{"compound": "OH-terminated m-HfO2(-111) (terminal OH: 2.3 nm⁻², bridging OH: 2.3 nm⁻²)", "system": "surface Hf atom (bonded to 6 O, and to Cl of the adsorbate; 1.6 Å below the adsorbate-free surface's top heavy atom; one of 3 alike) beside intact adsorbed ZrCl4, areal coverage of 0.76 per square nanometer", "method": "HSE06 ΔSCF on r2SCAN+rVV10 geometries", "remark": "its lab check passed, but had no case like this; its calibration, in a metal, may not carry over; at best metastable, as a reacted form is lower; a bond of the surface opens; less sure for a transition metal in a compound", "BE(Hf 4f7/2) relative to E_vac of the surface prior to adsorption (single-line experimental calibration) [eV]": 21.51}